RPBE gives C3Si (P-4m2, #115) (ε_biax = +2% in the (001) plane, all other strains zero) (remark: without LO-TO splitting) an ω_max(Γ) of 994 cm⁻¹.
r²SCAN gives BaCr2F10 (Fmm2, #42) a net magnetization of 0.31 Bohr magnetons per atom.
GGA-PBE gives ordered Ge0.5Si2.5N4 (Pm, #6) (uniaxial strain ε = -2.25% along [001]) a strain energy per atom of 5.249 meV per atom and an axial stress under uniaxial loading (tensile positive) of -6.545 GPa.
MACE-MPA-0 (machine-learned potential) predicts that ordered Sn0.2Si0.8C (P3m1, #156) has a G_VRH of 125.9 GPa, an E_VRH of 310.4 GPa, an elastic modulus C11 of 379.4 GPa, an elastic modulus C12 of 102.5 GPa, an elastic modulus C13 of 81.79 GPa and an elastic modulus C33 of 450.1 GPa.
DFT-LDA predicts that CuSb2Au (Cmmm, #65) has a formation energy per atom of 0.33 eV/atom.
SevenNet-0 (machine-learned potential) gives L12 TiNi3 (Pm-3m) a G_VRH of 59.23 GPa, an E_VRH of 161.9 GPa, an elastic modulus C11 of 263.6 GPa, an elastic modulus C12 of 171.4 GPa, an elastic modulus C44 of 70.04 GPa and an isotropic Poisson ratio (VRH) of 0.366.
MACE-MPA-0 (machine-learned potential) gives Hf3Co3GeSi2 (P-6, #174) (strained +4.5% in shear between [11-20] and [0001]) a strain energy per atom of 12.70 meV per atom and a shearing stress (τ) of 6.088 GPa.
HSE06@PBE gives InGa2P3 (Cmc21) (+2% uniaxial strain along [100], other dimensions held) a calculated energy band gap of 1.69 eV.